DFT-r2SCAN gives Sc6TcO12 (R-3, no. 148) an energy separation to the next valence band of the same spin of 1.23 eV.
DFT-r2SCAN predicts that BaZnCm2O5 (I4/mcm) has an energy separation to the next valence band of the same spin of 0.24 eV.
r²SCAN+U gives Mg8Mn3O11 (R-3m, no. 166) an energy separation to the next valence band of the same spin of 0.00 eV.
r²SCAN+U predicts that Rb3ZnNi2F9 (P-3m1, no. 164) has an energy separation to the next valence band of the same spin of 0.00 eV.
r²SCAN+rVV10 predicts that Zn4MnTe5 (P3m1) has an energy separation to the next valence band of the same spin of 0.07 eV.
DFT-r2SCAN predicts that Ba2ScRuO6 (Fm-3m) has an energy separation to the next valence band of the same spin of 0.29 eV.
DFT-r2SCAN gives Gd2WO6 (P212121, no. 19) an energy separation to the next valence band of the same spin of 0.00 eV.
DFT-r2SCAN predicts that SrLa2IrO6 (P21/c) has an energy separation to the next valence band of the same spin of 0.00 eV.
r²SCAN+U gives MnHfSnO6 (P42nm, no. 102) an energy separation to the next valence band of the same spin of 0.27 eV.
DFT-r2SCAN predicts that Na3PaTi2S6 (C2/m, no. 12) has an energy separation to the next valence band of the same spin of 0.00 eV.
r²SCAN+U gives Y2MnSnO6 (R3) an energy separation to the next valence band of the same spin of 0.12 eV.
r²SCAN+U+rVV10 predicts that CsFeH3CP2O10 (P21/c) has an energy separation to the next valence band of the same spin of 0.00 eV.
DFT-r2SCAN predicts that Ag2NbV2S6 (P-1, no. 2) has an energy separation to the next valence band of the same spin of 0.21 eV.
r²SCAN+U+rVV10 gives KMnSbI6 (P312) an energy separation to the next valence band of the same spin of 0.00 eV.
r²SCAN+U gives NaLiMnCl4 (Imma, no. 74) an energy separation to the next valence band of the same spin of 0.00 eV.
r²SCAN+U+rVV10 gives BaCaMn2Cl8 (P-3) an energy separation to the next valence band of the same spin of 0.00 eV.